DFT results

α-cristobalite SiO2(101) with 4.9 single silanols per nm², band of the Mo-O stretch of O bonded to Mo (one mode per cell) at the reacting site before the step O-MoOCl3* + NH3 → O-MoOCl2(NH2)* + HCl (earlier: MoOCl4 binds at O-H and loses Cl as HCl), 1.6 nm² cell by r2SCAN+rVV10 (remark: not checked against measurements) -> out-of-plane IR intensity per cell 11 km/mol